{"formula": "triclinic Cu₃Nb₂O₈", "sg": "No. 2", "xc": "r2SCANh", "net magnetization [μB per atom]": 0.00}
{"formula": "tetragonal La₂GeSe", "sg": "No. 123", "xc": "r2SCAN+rVV10", "net magnetization [μB per atom]": 0.00}